Calculated properties

With r2SCAN meta-GGA, we obtain for an O atom (bonded to 1 In, 1 Ga and 1 Zn; 3.07 Å from the defect) at an O vacancy holding two H (charge +2; as one H on metal and a hydroxyl; the missing O was bonded to 2 In and 1 Ga; nearest metals Ga at 1.7 Å, In at 2.0 Å, In at 2.3 Å, In at 3.6 Å and Zn at 4.6 Å) in low-density a-InGaZnO4 model with ρ = 4.75 g·cm⁻³ (remark: such values missed their lab check; a learned potential made the glass) an oxygen-17 quadrupolar coupling C_Q of 5.17 MHz and a η (EFG) of 0.39.